Computed values

Cu2HgSiS2TeSe in P1, -4.5% biaxial strain in the (001) plane by HSE06 -> calculated smallest direct gap 1.548 eV, hole mass (harmonic mean over directions) 0.593 m_e, energy relative to the unstrained cell 22.54 meV/atom, mean in-plane stress, positive in tension -3.713 GPa